First-principles data

Q: What does r²SCAN give for Cu4NaSe4 in P63/mmc?
A: The density is 5.65 g/cm³, the energy above competing phases is 8 meV/atom, the cohesive energy is 3.36 eV/atom and the states at Fermi level is 0.27 per eV per atom.

Task: estimate the r²SCAN result for the Ga2Pd2Y (103) surface in I4/mmm.
Answer: surface energy 1.18 J/m2